Ra2BiAmO6 [C2/m] by r2SCAN => electron effective mass 2.60 electron masses